DFT results

DFT-r2SCAN gives the Cd₂ZnS₃ (100) surface (space group C2) (t_film = 12.0 Å) an average nearest-neighbor distance of 2.384 Å, a distance between the top and bottom atomic planes of the slab of 10.49 Å and a minimum nearest-neighbour distance of 2.258 Å.

DFT-PBE gives the PtCoOSe (112̄0) surface (space group R3m) (t_film = 9.4 Å) an average nearest-neighbor distance of 2.023 Å, a distance between the top and bottom atomic planes of the slab of 8.490 Å and a minimum nearest-neighbour distance of 1.815 Å.

DFT-r2SCAN predicts that the lutetium(III) sulfide (0001) surface (space group R3̄c) (t_film = 12.0 Å) has an average nearest-neighbor distance of 2.615 Å, a distance between the top and bottom atomic planes of the slab of 9.258 Å and a minimum nearest-neighbour distance of 2.552 Å.

DFT-PBE predicts that a (010) slab of petříčekite (copper diselenide) (t_film = 15.6 Å) has an average nearest-neighbor distance of 2.433 Å, a distance between the top and bottom atomic planes of the slab of 14.03 Å and a minimum nearest-neighbour distance of 2.363 Å.